Formula, Space group, Method, Average distance d_avg from I to the 2 nearest atoms [Å]
Be2 Br3 I1, Cm, r2SCAN+D3(BJ), 2.416